First-principles data

V6FeRu in Pm-3 was studied in DFT-r2SCAN, where its G-modulus equals 85.8 GPa, its Young's modulus of elasticity equals 226 GPa, its Poisson's ratio ν equals 0.32, its ρ_calc equals 7.39 g/cm^3, its bulk modulus B equals 207 GPa and its elastic anisotropy (universal index) equals 0.52.
Ca2VWO6 in I4/m was studied in r²SCAN+U, where its Bader volume averaged over Ca sites equals 11.9 Å³, its Bader volume averaged over V sites equals 7.5 Å³, its Bader volume averaged over W sites equals 9.4 Å³ and its Bader volume averaged over O sites equals 12.6 Å³.
Within DFT-r2SCAN, ScPt2Cu in P4/mmm is found to have a Bader volume averaged over Sc sites of 9.2 Å³, a Bader volume averaged over Pt sites of 19.6 Å³ and a Bader volume averaged over Cu sites of 11.8 Å³.
YRhGe3 in Pmn2_1 was studied in DFT-r2SCAN, where its dNN(Rh–Ge) equals 2.37 Å and its dNN(Y–Ge) equals 2.87 Å.
Within r²SCAN+rVV10, Cs3TiCl7 in P4/mbm is found to have a volume of 31.7 Å³ per atom.
LaMo6Te8 in R-3 was studied in r²SCAN+rVV10, where its bare conduction-electron plasma energy Ep equals 1.20 eV, its unscreened plasma energy (minimum over polarisation directions) equals 1.15 eV, its lowest plasmon frequency equals 18.01 eV, its percentage of solar radiation absorbed by an opaque slab equals 57 %, its daylight transmittance of a 10 nm film equals 27 % and its width of the hyperbolic frequency range equals 0.00 eV.
Within DFT-r2SCAN, half-Heusler ScNiSb in F-43m is found to have a n(Sc 3d) per atom summed over filled states of 2.0, a mean energy of the filled scandium 3d states measured from the valence band edge of -2.37 eV, a n(Ni 3d) per atom summed over filled states of 8.9, a mean energy of the filled nickel 3d states measured from the valence band edge of -2.18 eV, a n(Sb 5s) per atom summed over filled states of 1.6 and a mean energy of the filled antimony 5s states measured from the valence band edge of -10.25 eV.
PbMnBr6 in P-31m was studied in r²SCAN+U+rVV10, where its volume equals 33.2 Å³ per atom.